| crystal | space group | case | theory | result |
|---|---|---|---|---|
| ZnHgSe2 | I-42d | pair: Hg Zn | PET-MAD, in a cluster expansion on structures that the potential relaxed and DFT didn't | order–disorder transition temperature from an MLIP-based cluster expansion 290 K; complete disordering temperature (MLIP-based cluster expansion) 300 K; antisite fraction at 1000 K from an MLIP-based cluster expansion 50 %; E_ord (MLIP-CE) 9 meV atom⁻¹ |
| Sn3Ge | Pna21 | temperature: 300, bands: hse06 | Boltzmann transport at a constant relaxation time (r²SCAN's bands fitted to HSE06's, with spin-orbit coupling) | S (undoped, T = 300 K) -71 μV K⁻¹ |
| InCs3SbAs | Ima2 | (010) surface plane | r²SCAN+rVV10 | surface energy 0.18 J/m^2 |
| CsAsP2O7 | C2 | - | r2SCAN | magnetization M 0.00 Bohr magnetons per atom |
| Mo3Al2O12 | R-3 | - | r2SCAN | calculated VBM–CBM gap 4.25 eV |
| rutile NbO2 | P42/mnm | - | r²SCAN, with independent particles | extinction coefficient k of the film at 193 nm 1.58; refractive index n of the film at 193 nm 1.55; thickness for OD 3 at 193 nm 69 nm |
| monoclinic As2Te3 | - | - | HSE06 with spin-orbit coupling | E_inv (HSE06, negative for inverted bands) 0.60 eV; HSE06+SOC band gap 0.44 eV |
| SnONH | C2/m | - | HSE06+D3 | calculated smallest direct band-gap energy Eg,dir 3.38 eV; mass density 5.64 g/cm3; formation energy ΔEcp relative to the most competing phases 58 meV atom⁻¹ |
| ZnSi3SbAs | P-3m1 | - | r²SCAN+rVV10 | magnetization M 0.00 Bohr magnetons per atom |
| WVO4 | Pc | - | r²SCAN+U+rVV10 | heat of formation -2.32 eV atom⁻¹ |
| GdScO3 | Pnma | - | r²SCAN, with HSE06's ε∞ | max. Gamma-point phonon frequency (incl. LO/TO splitting) 697 cm^-1 |
| CsNa2Be6B5O15 | C2 | - | r2SCAN | mass density 2.70 g/cm3; formation energy ΔEcp relative to the most competing phases 7 meV atom⁻¹; atomization energy per atom 6.13 eV atom⁻¹ |